Simulation summary

According to LDA, CaRu3SnGe (P-6m2) has an electronic density of states near the Fermi level (within about 0.2 eV) of 1.366 states/eV per atom and a maximum spin magnetic moment on a single atom of 0.004 μ_B. According to PBEsol, BaSrAg4 (Immm) has an electronic density of states near the Fermi level (within about 0.2 eV) of 0.369 states/eV per atom, an isotropic shear modulus μ (Hill approximation) of 17.71 GPa, an E_VRH of 46.49 GPa, a Poisson's ratio νH in the Hill approximation of 0.312, a longitudinal wave velocity of the polycrystalline aggregate of 3.102 km s⁻¹ and a polycrystalline shear wave velocity of 1.621 km s⁻¹.